DFT results

Experimentally, TiSi (Pnma) has a Young's modulus of 214.84 GPa. According to PET-OMAD-S (machine-learned potential), B27 TiSi has a shear modulus (Hill average) of 96.72 GPa, a Young's modulus (Hill average) of 237.4 GPa, a Poisson's ratio (Hill average) of 0.227, a longitudinal speed of sound in a polycrystal of 7.939 km/s, a transverse speed of sound in a polycrystal of 4.717 km/s and an elastic Debye temperature of 637.6 K.
According to PET-OMat-S (machine-learned potential), NbNaO₂ in R3m, no. 160 has a shear modulus (Hill average) of 92.72 GPa, a Young's modulus (Hill average) of 229.7 GPa, an elastic constant C11 of 350.4 GPa, an elastic constant C12 of 89.52 GPa, an elastic constant C13 of 34.89 GPa and an elastic constant C33 of 309.6 GPa.